Simulation summary

| Compound | Space group | System | Functional | Result |
|---|---|---|---|---|
| CoRuGeSi | P4mm, tetragonal | -3% (110) biaxial strain, out-of-plane dimension fixed | GGA-PBEsol | average nearest-neighbor distance 2.310 Å; shortest Co nearest-neighbour distance 2.277 Å; d_max from Co to its first coordination shell 2.339 Å |
| NaFeO2 | C2/m, monoclinic | +2.4% (100) biaxial strain, out-of-plane dimension fixed | GGA-PBE | average nearest-neighbor distance 2.169 Å; shortest Na nearest-neighbour distance 2.433 Å; d_max from Na to its first coordination shell 2.471 Å |
| VS2 | - | 2D form | GGA-PBE | average nearest-neighbor distance 2.354 Å; thickness t measured between outermost atomic centres 2.935 Å; lattice parameter a 3.187 Å; mean distance between the vanadium site and the 6 closest atoms 2.354 Å |
| Cu2ZnSnO4 | P-3m1 | +2.25% biaxial strain in the (0001) plane, other dimensions held | GGA-PBEsol | average nearest-neighbor distance 1.900 Å; shortest O nearest-neighbour distance 1.769 Å; d_max from O to its first coordination shell 1.885 Å |
| L10 AuCu | P4/mmm, tetragonal | +2% (001) biaxial strain, out-of-plane dimension fixed | GGA-PBE | average nearest-neighbor distance 2.749 Å; shortest Cu nearest-neighbour distance 2.749 Å |
| spinel CdAl2O4 | Fd-3m | +1.6% uniaxial strain along [001], other dimensions held | GGA-PBEsol | average nearest-neighbor distance 1.974 Å; shortest O nearest-neighbour distance 1.949 Å; d_max from O to its first coordination shell 2.124 Å |
| ZrTiO4 | Pc | +1.8% shear strain between [001] and [010] | GGA-PBEsol | average nearest-neighbor distance 1.911 Å; shortest Ti nearest-neighbour distance 1.832 Å; d_max from Ti to its first coordination shell 2.090 Å |
| RuRhNi | P3m1, trigonal | same cell size and shape as RuCoNi | GGA-PBE | average nearest-neighbor distance 2.518 Å; mean distance between the rhodium site and the 12 closest atoms 2.588 Å |